{"formula": "pristine bixbyite-type In₂O₃(111) after adsorption of 6.8 H/nm²", "case": "simulation cell with a 1.78 nm² cross-section parallel to the surface", "xc": "r²SCAN+rVV10", "remark": "a rebuilt layer, which a real surface needn't reach; electrons probably enter the slab's conduction band, so it's sensitive to the cell and method", "change in vacuum level on surface modification, aligned to the potential in the slab interior [eV]": -0.95}
{"formula": "monolayer MoS2, after adsorbing 11.5 H per nm²", "case": "1.40 nm² cell", "xc": "RPBE//r²SCAN+rVV10", "remark": "a rebuilt layer, which a real surface needn't reach", "change in vacuum level on surface modification, aligned to the potential in the slab interior [eV]": -0.38}
{"formula": "rearranged F-bearing amorphous SiO₂ surface at an adsorbed HF coverage of 0.7 nm⁻²", "case": "simulation cell with a 1.45 nm² cross-section parallel to the surface", "xc": "HSE06//r²SCAN+rVV10", "remark": "a rebuilt layer, which a real surface needn't reach; one patch of a glass that a learned potential made", "change in vacuum level on surface modification, aligned to the potential in the slab interior [eV]": -0.24}
{"formula": "initially bare amorphous InGaZnO4, after adsorbing 12.0 HCl per nm²", "case": "1.16 nm² cell", "xc": "r²SCAN+rVV10", "remark": "a rebuilt layer, which a real surface needn't reach; one patch of a glass that a learned potential made", "change in vacuum level on surface modification, aligned to the potential in the slab interior [eV]": 0.44}
{"formula": "clean amorphous HfO₂ surface after O-to-S exchange at 10.0 sites per nm²", "case": "simulation cell with a 1.20 nm² cross-section parallel to the surface", "xc": "RPBE//r²SCAN+rVV10", "remark": "a rebuilt layer, which a real surface needn't reach; one patch of a glass that a learned potential made; the slab may be too thin", "change in vacuum level on surface modification, aligned to the potential in the slab interior [eV]": 1.47}
{"formula": "AlN(10-10), with one F on each top Al and one H on each top N, after adsorbing 1.1 HF per nm²", "case": "simulation cell with a 0.93 nm² cross-section parallel to the surface", "xc": "rev-vdW-DF2//r²SCAN+rVV10", "change in vacuum level on surface modification, aligned to the potential in the slab interior [eV]": 0.02}
{"formula": "Si(110) terminated with 1 ML H (one per top Si atom) and loaded with 0.8 HCl/nm²", "case": "simulation cell with a 1.25 nm² cross-section parallel to the surface", "xc": "r²SCAN+rVV10", "remark": "a rebuilt layer, which a real surface needn't reach; this method missed its lab check on level shifts", "change in vacuum level on surface modification, aligned to the potential in the slab interior [eV]": 0.21}
{"formula": "initially bare ZrO₂(1̄11) (monoclinic phase) + 10.5 HBr/nm² adsorbed", "case": "simulation cell with a 1.33 nm² cross-section parallel to the surface", "xc": "RPBE//r²SCAN+rVV10", "remark": "a rebuilt layer, which a real surface needn't reach", "change in vacuum level on surface modification, aligned to the potential in the slab interior [eV]": 1.73}
{"formula": "initially bare wurtzite-structure ZnO(101̄0) in which each of 6.0 O per nm² has been replaced by 2 Cl", "case": "simulation cell with a 1.34 nm² cross-section parallel to the surface", "xc": "rev-vdW-DF2//r²SCAN+rVV10", "change in vacuum level on surface modification, aligned to the potential in the slab interior [eV]": 1.18}
{"formula": "β-Si₃N₄(0001) (6.0 NH₂/nm², 6.0 NH/nm²) after uptake of 1.3 HF/nm²", "case": "simulation cell with a 1.50 nm² cross-section parallel to the surface", "xc": "HSE06//r²SCAN+rVV10", "change in vacuum level on surface modification, aligned to the potential in the slab interior [eV]": 0.46}
{"formula": "Si₀.₅Ge₀.₅(100)-(2×1) with one H on each dimer atom, after exchanging 0.8 H per nm² for Cl", "case": "simulation cell with a 1.23 nm² cross-section parallel to the surface", "xc": "r²SCAN+rVV10", "remark": "one random arrangement of the alloy; this method missed its lab check on level shifts", "change in vacuum level on surface modification, aligned to the potential in the slab interior [eV]": 0.19}
{"formula": "GaN(0001) having three Ga–OH and one Ga–H₂O per four top-layer Ga atoms, with 1.0 Ga–OH per nm² then converted to Ga–Cl", "case": "simulation cell with a 1.05 nm² cross-section parallel to the surface", "xc": "HSE06//r²SCAN+rVV10", "remark": "the polar slab has an unscreened field; the starting surface has a lower form", "change in vacuum level on surface modification, aligned to the potential in the slab interior [eV]": 0.12}